Calculations on aqueous [Ru(C10H12N2O8)(H2O)]⁻ (octahedral, doublet, ligand bound by 2 amine N and 3 carboxyl O; ligand, in any protonation state: ethylenediaminetetraacetate) with ωB97M-V/SMD//B3LYP-D4 with no outer waters yield an intrinsic atomic orbital charge on Ru of 1.23 e, an intrinsic atomic orbital charge on the ethylenediaminetetraacetate ligand of -2.30 e, an intrinsic atomic orbital charge on the water ligand of 0.07 e, an intrinsic atomic orbital charge on the most positive H of 0.421 e and a spin population on Ru of 0.92.
With ωB97M-V/SMD//B3LYP-D4 with no outer waters, we obtain for [Ru(CH3N5)(OH)(H2O)4]²⁺(aq) (octahedral, doublet, ligand bound by 1 ring N, protonated at ring N; ligand, in any protonation state: 5-aminotetrazolate) an intrinsic atomic orbital charge on Ru of 1.31 e, an intrinsic atomic orbital charge on the 5-aminotetrazolate ligand of 0.34 e, an intrinsic atomic orbital charge on the hydroxide ligand of -0.44 e, a mean intrinsic atomic orbital charge per water ligand of 0.20 e, an intrinsic atomic orbital charge on the most positive H of 0.448 e and a spin population on Ru of 0.83.
Calculations on aqueous [Ru(C3H2O4)2(H2O)2]⁻ (octahedral, doublet, ligand bound by 4 carboxyl O; ligand, in any protonation state: malonate) with ωB97M-V/SMD//B3LYP-D4 with no outer waters yield an intrinsic atomic orbital charge on Ru of 1.34 e, a mean intrinsic atomic orbital charge per malonate ligand of -1.36 e, a mean intrinsic atomic orbital charge per water ligand of 0.19 e, an intrinsic atomic orbital charge on the most positive H of 0.443 e and a spin population on Ru of 0.91.
With ωB97M-V/SMD//B3LYP-D4 with no outer waters, we obtain for [Ru(CH4N2S)(H2O)5]³⁺ in aqueous solution (octahedral, doublet, ligand bound by 1 S; ligand, in any protonation state: thiourea) an intrinsic atomic orbital charge on Ru of 1.22 e, an intrinsic atomic orbital charge on the thiourea ligand of 0.62 e, a mean intrinsic atomic orbital charge per water ligand of 0.23 e, an intrinsic atomic orbital charge on the most positive H of 0.456 e and a spin population on Ru of 0.85.